Within r2SCAN+rVV10, an W(110) substrate with a pseudomorphic Ag coating (remark: this method missed its lab check on wetting) is found to have an energy per atom to add monolayer 1 from the unstrained bulk metal (negative if it wets) of -0.32 eV, an energy per atom to add monolayer 2 from the unstrained bulk metal of -0.05 eV, an energy per atom to add monolayer 3 from the unstrained bulk metal of 0.03 eV, a change in surface energy from the first monolayer, against the bulk metal of -0.74 J/m², a binding energy per atom of the first monolayer against free atoms (positive if bound) of 3.50 eV and an energy per atom to bury the first monolayer under the substrate's top layer of 1.94 eV.
Within rev-vdW-DF2, an Mg(0001) substrate with a pseudomorphic Ag coating (remark: the same calculation in r2SCAN+rVV10 missed its lab check on wetting) is found to have an energy per atom to add monolayer 1 from the unstrained bulk metal (negative if it wets) of 0.09 eV, an energy per atom to add monolayer 2 from the unstrained bulk metal of 0.13 eV, an energy per atom to add monolayer 3 from the unstrained bulk metal of 0.10 eV, a change in surface energy from the first monolayer, against the bulk metal of 0.17 J/m², a binding energy per atom of the first monolayer against free atoms (positive if bound) of 2.68 eV and an energy per atom to bury the first monolayer under the substrate's top layer of -0.30 eV.
Within RPBE, an Pd(100) substrate with a pseudomorphic Ni coating (remark: the same calculation in r2SCAN+rVV10 missed its lab check on wetting; the program warned about an electronic state; the slab's magnetism may be an artefact) is found to have an energy per atom to add monolayer 1 from the unstrained bulk metal (negative if it wets) of 0.35 eV, a change in surface energy from the first monolayer, against the bulk metal of 0.71 J/m² and a binding energy per atom of the first monolayer against free atoms (positive if bound) of 3.78 eV.
a coherently strained Al film on bare TaC(100) was studied in r2SCAN+rVV10 (remark: this method missed its lab check on wetting), where its energy per atom to add monolayer 1 from the unstrained bulk metal (negative if it wets) equals 0.08 eV, its energy per atom to add monolayer 2 from the unstrained bulk metal equals -0.03 eV, its energy per atom to add monolayer 3 from the unstrained bulk metal equals 0.27 eV, its change in surface energy from the first monolayer, against the bulk metal equals 0.13 J/m² and its binding energy per atom of the first monolayer against free atoms (positive if bound) equals 3.66 eV.
a coherent epitaxial Au layer on a one-monolayer-thick WS<sub>2</sub> sheet was studied in rev-vdW-DF2 (remark: the same calculation in r2SCAN+rVV10 missed its lab check on wetting), where its energy per atom to add monolayer 1 from the unstrained bulk metal (negative if it wets) equals 1.01 eV, its energy per atom to add monolayer 2 from the unstrained bulk metal equals 0.16 eV, its energy per atom to add monolayer 3 from the unstrained bulk metal equals -0.04 eV, its change in surface energy from the first monolayer, against the bulk metal equals 1.86 J/m² and its binding energy per atom of the first monolayer against free atoms (positive if bound) equals 2.36 eV.
Within RPBE, an Rh(100) substrate with a pseudomorphic Au coating (remark: the same calculation in r2SCAN+rVV10 missed its lab check on wetting) is found to have an energy per atom to add monolayer 1 from the unstrained bulk metal (negative if it wets) of -0.46 eV, an energy per atom to add monolayer 2 from the unstrained bulk metal of 0.05 eV, an energy per atom to add monolayer 3 from the unstrained bulk metal of 0.09 eV, a change in surface energy from the first monolayer, against the bulk metal of -1.00 J/m², a binding energy per atom of the first monolayer against free atoms (positive if bound) of 2.92 eV and an energy per atom to bury the first monolayer under the substrate's top layer of 1.00 eV.
Within RPBE, pseudomorphic Pt on TiN(111), with a full layer of O in the places of the next N (remark: the same calculation in r2SCAN+rVV10 missed its lab check on wetting; a layer relaxed to another structure in this method; an idealized termination) is found to have an energy per atom to add monolayer 1 from the unstrained bulk metal (negative if it wets) of 1.54 eV, an energy per atom to add monolayer 2 from the unstrained bulk metal of 0.14 eV, a change in surface energy from the first monolayer, against the bulk metal of 3.20 J/m² and a binding energy per atom of the first monolayer against free atoms (positive if bound) of 3.29 eV.
an Nb(100) substrate with a pseudomorphic Pd coating was studied in DFT-PBEsol (remark: the same calculation in r2SCAN+rVV10 missed its lab check on wetting), where its energy per atom to add monolayer 1 from the unstrained bulk metal (negative if it wets) equals -1.18 eV, its energy per atom to add monolayer 2 from the unstrained bulk metal equals -0.18 eV, its energy per atom to add monolayer 3 from the unstrained bulk metal equals 0.20 eV, its change in surface energy from the first monolayer, against the bulk metal equals -1.77 J/m², its binding energy per atom of the first monolayer against free atoms (positive if bound) equals 5.62 eV and its energy per atom to bury the first monolayer under the substrate's top layer equals 1.32 eV.
pseudomorphic Os on clean cubic TaN(100) was studied in r2SCAN+rVV10 (remark: this method missed its lab check on wetting; depends on the slab's thickness, as the crystal is unstable; includes a change of the substrate itself; a soft, vacancy-free slab, unlike the real crystal; the slab's layers can slide, which moves energies by 0.2 eV), where its energy per atom to add monolayer 1 from the unstrained bulk metal (negative if it wets) equals 1.64 eV, its change in surface energy from the first monolayer, against the bulk metal equals 2.73 J/m² and its binding energy per atom of the first monolayer against free atoms (positive if bound) equals 6.92 eV.
a coherent epitaxial Pb layer on a one-monolayer-thick MoS<sub>2</sub> sheet was studied in rev-vdW-DF2 (remark: the same calculation in r2SCAN+rVV10 missed its lab check on wetting), where its energy per atom to add monolayer 1 from the unstrained bulk metal (negative if it wets) equals 0.51 eV, its energy per atom to add monolayer 2 from the unstrained bulk metal equals 0.16 eV, its energy per atom to add monolayer 3 from the unstrained bulk metal equals 0.22 eV and its change in surface energy from the first monolayer, against the bulk metal equals 0.93 J/m².
pseudomorphic Os on TiN(111), with a full layer of O in the places of the next N was studied in r2SCAN+rVV10 (remark: this method missed its lab check on wetting; an idealized termination), where its energy per atom to add monolayer 1 from the unstrained bulk metal (negative if it wets) equals 3.61 eV, its energy per atom to add monolayer 2 from the unstrained bulk metal equals -0.35 eV, its energy per atom to add monolayer 3 from the unstrained bulk metal equals 0.35 eV, its change in surface energy from the first monolayer, against the bulk metal equals 7.49 J/m² and its binding energy per atom of the first monolayer against free atoms (positive if bound) equals 4.95 eV.
an Mo(100) substrate with a pseudomorphic Ru coating was studied in rev-vdW-DF2 (remark: the same calculation in r2SCAN+rVV10 missed its lab check on wetting), where its energy per atom to add monolayer 1 from the unstrained bulk metal (negative if it wets) equals -0.41 eV, its energy per atom to add monolayer 2 from the unstrained bulk metal equals 0.91 eV, its energy per atom to add monolayer 3 from the unstrained bulk metal equals 0.51 eV, its change in surface energy from the first monolayer, against the bulk metal equals -0.66 J/m², its binding energy per atom of the first monolayer against free atoms (positive if bound) equals 7.57 eV and its energy per atom to bury the first monolayer under the substrate's top layer equals 0.81 eV.
Within DFT-PBEsol, pseudomorphic Ag on Pd(100) (remark: the same calculation in r2SCAN+rVV10 missed its lab check on wetting) is found to have an energy per atom to add monolayer 1 from the unstrained bulk metal (negative if it wets) of -0.42 eV, an energy per atom to add monolayer 2 from the unstrained bulk metal of 0.01 eV, an energy per atom to add monolayer 3 from the unstrained bulk metal of 0.02 eV, a change in surface energy from the first monolayer, against the bulk metal of -0.91 J/m², a binding energy per atom of the first monolayer against free atoms (positive if bound) of 3.51 eV and an energy per atom to bury the first monolayer under the substrate's top layer of 0.36 eV.
Within rev-vdW-DF2, an Ir(110) substrate with a pseudomorphic Mo coating (remark: the same calculation in r2SCAN+rVV10 missed its lab check on wetting) is found to have an energy per atom to add monolayer 1 from the unstrained bulk metal (negative if it wets) of -0.38 eV, an energy per atom to add monolayer 2 from the unstrained bulk metal of 0.36 eV, an energy per atom to add monolayer 3 from the unstrained bulk metal of 0.19 eV, a change in surface energy from the first monolayer, against the bulk metal of -0.57 J/m², a binding energy per atom of the first monolayer against free atoms (positive if bound) of 7.14 eV and an energy per atom to bury the first monolayer under the substrate's top layer of -0.47 eV.
Within r2SCAN+rVV10, an Pd(110) substrate with a pseudomorphic Au coating (remark: this method missed its lab check on wetting; the program warned about an electronic state; the slab's magnetism may be an artefact) is found to have an energy per atom to add monolayer 1 from the unstrained bulk metal (negative if it wets) of -0.48 eV, an energy per atom to add monolayer 2 from the unstrained bulk metal of -0.06 eV, an energy per atom to add monolayer 3 from the unstrained bulk metal of -0.03 eV, a change in surface energy from the first monolayer, against the bulk metal of -0.72 J/m², a binding energy per atom of the first monolayer against free atoms (positive if bound) of 4.30 eV and an energy per atom to bury the first monolayer under the substrate's top layer of 0.25 eV.
Within RPBE, an W(100) substrate with a pseudomorphic Fe coating (remark: the same calculation in r2SCAN+rVV10 missed its lab check on wetting) is found to have an energy per atom to add monolayer 1 from the unstrained bulk metal (negative if it wets) of -0.61 eV, an energy per atom to add monolayer 2 from the unstrained bulk metal of -0.05 eV, an energy per atom to add monolayer 3 from the unstrained bulk metal of 0.08 eV, a change in surface energy from the first monolayer, against the bulk metal of -0.96 J/m², a binding energy per atom of the first monolayer against free atoms (positive if bound) of 4.88 eV and an energy per atom to bury the first monolayer under the substrate's top layer of 0.93 eV.
an Ir(111) substrate with a pseudomorphic Rh coating was studied in r2SCAN+rVV10 (remark: this method missed its lab check on wetting), where its energy per atom to add monolayer 1 from the unstrained bulk metal (negative if it wets) equals -0.11 eV, its energy per atom to add monolayer 2 from the unstrained bulk metal equals -0.01 eV, its energy per atom to add monolayer 3 from the unstrained bulk metal equals 0.01 eV, its change in surface energy from the first monolayer, against the bulk metal equals -0.29 J/m², its binding energy per atom of the first monolayer against free atoms (positive if bound) equals 5.90 eV and its energy per atom to bury the first monolayer under the substrate's top layer equals 0.06 eV.
pseudomorphic Cu on bare TiN(111), ending in Ti was studied in rev-vdW-DF2 (remark: the same calculation in r2SCAN+rVV10 missed its lab check on wetting; the slab's magnetism may be an artefact), where its energy per atom to add monolayer 1 from the unstrained bulk metal (negative if it wets) equals -0.28 eV, its energy per atom to add monolayer 2 from the unstrained bulk metal equals 0.29 eV, its energy per atom to add monolayer 3 from the unstrained bulk metal equals 0.31 eV, its change in surface energy from the first monolayer, against the bulk metal equals -0.59 J/m² and its binding energy per atom of the first monolayer against free atoms (positive if bound) equals 3.88 eV.
Within RPBE, pseudomorphic Ta on Ir(111) (remark: the same calculation in r2SCAN+rVV10 missed its lab check on wetting) is found to have an energy per atom to add monolayer 1 from the unstrained bulk metal (negative if it wets) of 0.04 eV, an energy per atom to add monolayer 2 from the unstrained bulk metal of 0.21 eV, an energy per atom to add monolayer 3 from the unstrained bulk metal of 0.41 eV, a change in surface energy from the first monolayer, against the bulk metal of 0.09 J/m², a binding energy per atom of the first monolayer against free atoms (positive if bound) of 7.44 eV and an energy per atom to bury the first monolayer under the substrate's top layer of -1.03 eV.
Within r2SCAN+rVV10, a coherently strained Os film on bare TaC(100) (remark: this method missed its lab check on wetting) is found to have an energy per atom to add monolayer 1 from the unstrained bulk metal (negative if it wets) of 1.87 eV, an energy per atom to add monolayer 2 from the unstrained bulk metal of 0.51 eV, an energy per atom to add monolayer 3 from the unstrained bulk metal of 0.74 eV, a change in surface energy from the first monolayer, against the bulk metal of 3.01 J/m² and a binding energy per atom of the first monolayer against free atoms (positive if bound) of 6.70 eV.
Within RPBE, pseudomorphic Pt on Pd(100) (remark: the same calculation in r2SCAN+rVV10 missed its lab check on wetting; the program warned about an electronic state; the slab's magnetism may be an artefact) is found to have an energy per atom to add monolayer 1 from the unstrained bulk metal (negative if it wets) of 0.14 eV, an energy per atom to add monolayer 2 from the unstrained bulk metal of 0.01 eV, an energy per atom to add monolayer 3 from the unstrained bulk metal of -0.01 eV, a change in surface energy from the first monolayer, against the bulk metal of 0.28 J/m², a binding energy per atom of the first monolayer against free atoms (positive if bound) of 4.69 eV and an energy per atom to bury the first monolayer under the substrate's top layer of -0.17 eV.
Within DFT-PBEsol, a rhodium film strained to the in-plane lattice constant of bare, titanium-terminated TiN(111) (remark: the same calculation in r2SCAN+rVV10 missed its lab check on wetting; the slab's magnetism may be an artefact) is found to have an energy per atom to add monolayer 1 from the unstrained bulk metal (negative if it wets) of -0.80 eV, an energy per atom to add monolayer 2 from the unstrained bulk metal of 0.97 eV, an energy per atom to add monolayer 3 from the unstrained bulk metal of 0.33 eV, a change in surface energy from the first monolayer, against the bulk metal of -1.66 J/m² and a binding energy per atom of the first monolayer against free atoms (positive if bound) of 7.47 eV.
Within r2SCAN+rVV10, an V(110) substrate with a pseudomorphic Pt coating (remark: this method missed its lab check on wetting; the program warned about an electronic state; the slab's magnetism may be an artefact) is found to have an energy per atom to add monolayer 1 from the unstrained bulk metal (negative if it wets) of -1.13 eV, an energy per atom to add monolayer 3 from the unstrained bulk metal of 0.34 eV, a change in surface energy from the first monolayer, against the bulk metal of -2.89 J/m² and a binding energy per atom of the first monolayer against free atoms (positive if bound) of 7.24 eV.
an Zn(0001) substrate with a pseudomorphic Fe coating was studied in r2SCAN+rVV10 (remark: this method missed its lab check on wetting), where its energy per atom to add monolayer 1 from the unstrained bulk metal (negative if it wets) equals 0.99 eV, its energy per atom to add monolayer 2 from the unstrained bulk metal equals -0.06 eV, its energy per atom to add monolayer 3 from the unstrained bulk metal equals 0.08 eV, its change in surface energy from the first monolayer, against the bulk metal equals 2.71 J/m², its binding energy per atom of the first monolayer against free atoms (positive if bound) equals 3.90 eV and its energy per atom to bury the first monolayer under the substrate's top layer equals -0.68 eV.